DFT results

Compound, Symmetry, System, Theory, Remark, Average electron effective mass [mₑ]
Ga2Al2NP3, R3m, -, HISS, -, 0.20
HfSeH2, "R-3m, #166", "two-dimensional structure, 1L", HSE12s+SOC, -, 0.88
Al3GaS4Se2, "Cm, #8", -, PBEsol, -, 0.43
cadmium bromide, "R-3m, #166", -, LDA, -, 0.22
CdAt2, R-3m, -, LAK, -, 0.14
Sb6SeTe8, "C2/m, #12", "two-dimensional structure, 1L", rVV10, -, 0.10
CoSb2O3Br2, P-1, "sheet, 1 layer", HISS, not the ground state, 0.48
ScPbIO6, "P312, #149", -, r²SCAN, -, 0.75
ordered Ba0.5Sr0.5Te, "R3m, #160", -, HSE06, -, 0.48
BiGaO3, Cm, -, rSCAN, -, 0.39
Ba2Mg2SiGe, "Pmc21, #26", -, mBEEF, -, 2.03
aluminum selenide, "Cm, #8", -, HLE16, -, 0.34